Computed values

Within PBEsol+DMFT, Al substituting for Cr in Cr2MoVN4 in P-6m2 (25% Al) is found to have a long-time d-shell moment in the paramagnet (maximum over sites) of 0.714 Bohr magnetons and a largest equal-time local magnetic moment of any d shell of 2.013 Bohr magnetons.